{"compound": "monoclinic HfO2", "system": "defect pair of magnesium at the hafnium position and nitrogen at the oxygen position, energetically preferred configuration in each charge state", "method": "DD-r²SCAN", "remark": "not checked against measurements", "lowest principal value of the defect elastic dipole, q = +1, Fermi energy at the valence-band maximum (expansion positive) [eV]": -3.4, "elastic dipole P_mid (intermediate eigenvalue, positive for outward expansion of the crystal), charge +1, EF = VBM [eV]": 4.7, "largest elastic dipole eigenvalue at charge +1, Fermi energy at the valence-band maximum (positive if the lattice expands) [eV]": 9.7}
{"compound": "4H-SiC", "system": "defect pair of chlorine at the carbon position and the oxygen interstitial, energetically preferred configuration in each charge state", "method": "r2SCAN", "remark": "not checked against measurements", "lowest principal value of the defect elastic dipole, q = +3, Fermi energy at the valence-band maximum (expansion positive) [eV]": 11.4, "elastic dipole P_mid (intermediate eigenvalue, positive for outward expansion of the crystal), charge +3, EF = VBM [eV]": 29.3, "largest elastic dipole eigenvalue at charge +3, Fermi energy at the valence-band maximum (positive if the lattice expands) [eV]": 48.1}
{"compound": "Si", "system": "defect pair of aluminum on a lattice site and indium on a lattice site, energetically preferred configuration in each charge state", "method": "r2SCAN", "lowest eigenvalue of the elastic dipole tensor in charge state 0 (positive for lattice expansion) [eV]": 0.5, "second-largest principal component of the elastic dipole tensor for charge state 0 (positive if the defect expands the lattice) [eV]": 15.2, "elastic dipole tensor, max. principal value (q = 0, > 0 for expansion) [eV]": 15.2}
{"compound": "α-Al2O3", "space_group": "R-3c", "system": "Ge on Al's site next to a vacancy of Al, in the lowest form on its migration path", "method": "PBEsol", "remark": "a rival form or path lies close; not checked against measurements", "lowest principal value of the defect elastic dipole, q = -2, Fermi energy at the valence-band maximum (expansion positive) [eV]": 3.6, "elastic dipole P_mid (intermediate eigenvalue, positive for outward expansion of the crystal), charge -2, EF = VBM [eV]": 12.4, "largest elastic dipole eigenvalue at charge -2, Fermi energy at the valence-band maximum (positive if the lattice expands) [eV]": 12.4}
{"compound": "GaN", "system": "hafnium at the gallium position, energetically preferred configuration in each charge state", "method": "HSE06", "remark": "not checked against measurements", "lowest principal value of the defect elastic dipole, q = +1, Fermi energy at the valence-band maximum (expansion positive) [eV]": 5.2, "elastic dipole P_mid (intermediate eigenvalue, positive for outward expansion of the crystal), charge +1, EF = VBM [eV]": 11.1, "largest elastic dipole eigenvalue at charge +1, Fermi energy at the valence-band maximum (positive if the lattice expands) [eV]": 11.1}
{"compound": "beta-Si3N4", "space_group": "P63/m", "system": "interstitial Sn, in the lowest form on its migration path", "method": "HSE06", "remark": "not checked against measurements", "lowest principal value of the defect elastic dipole, q = +2, Fermi energy at the valence-band maximum (expansion positive) [eV]": -1.6, "elastic dipole P_mid (intermediate eigenvalue, positive for outward expansion of the crystal), charge +2, EF = VBM [eV]": 17.3, "largest elastic dipole eigenvalue at charge +2, Fermi energy at the valence-band maximum (positive if the lattice expands) [eV]": 17.3}
{"compound": "AlN", "system": "chlorine at the nitrogen position, energetically preferred configuration in each charge state", "method": "DD-r²SCAN", "remark": "not checked against measurements", "lowest eigenvalue of the elastic dipole tensor in charge state 0 (positive for lattice expansion) [eV]": 12.4, "second-largest principal component of the elastic dipole tensor for charge state 0 (positive if the defect expands the lattice) [eV]": 12.4, "elastic dipole tensor, max. principal value (q = 0, > 0 for expansion) [eV]": 25.4}